DFT results

cubic perovskite MgTiO3; WC; conduction-band effective mass 0.32 mₑ
SnGeSi10 in Cm; GLLB-SC; conduction-band effective mass 0.27 mₑ